DFT results

* Ga4Se3S (Cm), sheet, 1 monolayer: rev-vdW-DF2 (remark: doubtful) electron affinity 4.1 eV
* Cd2SSe (P3m1), (11-20) surface, 6.3 Å film: GGA-PBEsol electron affinity 4.1 eV
* theta-alumina, (100) slab, 11.6 Å thick film: LDA electron affinity 2.6 eV [expt.: Al2O3 (phase not stated): electron affinity = 1.92 eV]
* In3P2Sb (Imm2), (100) slab, 8.6 Å thick film: HSE electron affinity 3.6 eV